Computed values

crystal, space group, case, theory, ⟨dNN⟩ [Å], film thickness measured between the outermost atomic centers [Å], shortest interatomic contact [Å]
Mg5In, Amm2, "(100) surface, 8.1 Å film", DFT-r2SCAN, 3.073, 6.364, 3.019